| Crystal | Symmetry | Case | Theory | Remark | E_f [eV atom⁻¹] | observed |
|---|---|---|---|---|---|---|
| Ga2O3 (gallium(III) oxide) | #160 | - | MACE-MPA-0 (machine-learned potential) | - | -1.93 | Ga2O3 (β, C2/m): formation enthalpy = -260.3 kcal/mol (298 K) |
| TaRu | #166 | - | PW91 | - | -0.02 | - |
| InGa3Al2N6 | #8 | - | SCAN | doubtful: it includes the strain energy of another functional's geometry | -0.87 | - |
| Ag5CuGe2 | #6 | - | PET-MAD-S 1.6 (machine-learned potential) | - | 0.16 | - |
| La2MnFeO6 | #148 | - | PBEsol | not the ground state | -2.62 | - |
| Cs2FeAsI | #46 | - | PET-OMat-S (machine-learned potential) | doubtful: it relaxed to a cell whose proportions differ from the given one's by over 8% | -0.45 | - |
| HfMoN2 | #187 | - | PBEsol | doubtful: it includes the strain energy of another functional's geometry | -1.23 | - |
| HfZr3S8 | #215 | - | PBEsol | - | -1.42 | - |
| HfZr4N5 | #166 | - | PBE | - | -1.76 | - |
| Ag2CuSn | #6 | - | revPBE+D3(BJ) | doubtful: it includes the strain energy of another functional's geometry | 0.04 | - |
| Y3AlO6 | #8 | - | MACE-MPA-0+D3(BJ) (machine-learned potential) | - | -3.51 | - |
| Ta2NbP3 | #189 | - | PBE | doubtful: it includes the strain energy of another functional's geometry | -1.00 | - |
| cubic rubidium germanium bromide | #221 | - | PBE+D3(BJ) | - | -1.31 | - |
| Re2CoB2 | P4/mbm | - | PBEsol | - | -0.30 | - |
| HfWFe2 | #123 | - | SevenNet-l3i5 (machine-learned potential) | - | -0.07 | - |
| Hg2AsBr | R3m | - | PBE+D3(BJ) | - | -0.14 | - |
| stannite-type CuZn2GaS4 | - | - | PET-MAD-S 1.6 (machine-learned potential) | - | -0.88 | - |
| LuGdIn2 | #225 | - | MACE-MPA-0 (machine-learned potential) | - | -0.45 | - |
| WN (tungsten mononitride) | #186 | started as P63mc | PBEsol | - | -0.40 | WN (δ, WC-type, P-6m2): formation enthalpy = -24.5 kJ/mol (298 K) |
| GeTa3C3Sn | #160 | - | PBEsol | - | 0.41 | - |
| Rb2CO3 | P63/mcm | - | MACE-MPA-0 (machine-learned potential) | - | -1.83 | Rb2CO3 (P21/c): formation enthalpy = -1179 kJ/mol, or -2.037 eV/atom (298 K) |
| CuCoOSe | #160 | - | PBEsol | - | -0.38 | - |
| PtRu3SiGe3 | #6 | - | PBE | - | -0.37 | - |
| MnFe2Pt | P-6m2 | - | MACE-MPA-0 (machine-learned potential) | - | 0.05 | - |
| WC-type vanadium mononitride | - | - | LDA | - | -1.63 | VN (face centred cubic, Fm-3m): formation enthalpy = -218 kJ/mol |
| La2TiInO6 | #148 | - | SevenNet-l3i5 (machine-learned potential) | - | -2.82 | - |
| La2GaAlSe6 | #123 | - | MACE-MPA-0 (machine-learned potential) | - | -1.00 | - |
| HfGeSi4N8 | #82 | - | MACE-MPA-0 (machine-learned potential) | - | -0.88 | - |
| Ca2H3NO6 | #189 | - | SevenNet-0 (machine-learned potential) | - | -1.62 | - |
| Ag2Co7Sn3 | #156 | - | PBEsol | - | 0.15 | - |
| Hf2Ti2VN5 | C2/m | - | PBE | doubtful: it includes the strain energy of another functional's geometry | -1.80 | - |
| TaTi2C2Si | #156 | - | LDA | doubtful: it includes the strain energy of another functional's geometry | -0.88 | - |